| Crystal | System | Method | Remark | Interface distance d from the film's terminal cations to the electrode's first atomic layer [Å] | Corrugation of the electrode plane nearest the film [Å] | Bader charge per unit area of the electrode half nearer the interface [e/nm²] | Average Bader charge per O atom in the film's outermost O layer [e] | Height of the film's outermost O atom relative to its last cation plane [Å] |
|---|---|---|---|---|---|---|---|---|
| T-phase (P4mm) KNbO3 (001) layer between two grounded Au (001) contacts | 16 cation planes thick, ending in NbO2 below and KO above, fcc Au strained to fit the film, abrupt single-domain model, polarized toward the top interface, at the interface that the polarization points toward | r2SCAN+rVV10 | not checked against measurements | 2.91 | 0.27 | 0.00 | -1.13 | -0.03 |